Q: What does PBEsol+SOC give for LuFeNS in No. 123 (remark: not the ground state)?
A: The average DOS within approximately ±0.2 eV of the Fermi level is 0.951 states/eV per atom, the maximum spin magnetic moment on a single atom is 2.955 μ_B and the magnitude of the largest atomic orbital magnetic moment is 0.077 μ_B.